First-principles data

compound  symmetry  case  theory  result
CuPt<sub>2</sub>Zn  I-4m2  -  TM  enthalpy of formation -0.25 eV per atom
Ru3Cu  Pmmm  -  r2SCAN meta-GGA  calculated VBM–CBM gap 0.00 eV
ordered Rb<sub>0.5</sub>Li<sub>0.5</sub>GaS<sub>2</sub>  I-4  +3% (100) biaxial strain  PET-OMAD-S (machine-learned potential)  energy relative to the unstrained structure 6.285 meV atom⁻¹; average in-plane stress (tensile positive) 1.386 GPa
Ir<sub>5</sub>Ru<sub>3</sub>  P4/mmm  -  GGA-PBEsol  single-crystal elastic constant C44 290.1 GPa; VRH Poisson's ratio 0.227; polycrystalline longitudinal sound velocity 6.092 km s⁻¹; polycrystalline shear wave velocity 3.620 km s⁻¹; Debye temperature Θ<sub>D</sub> from the average sound velocity 497.9 K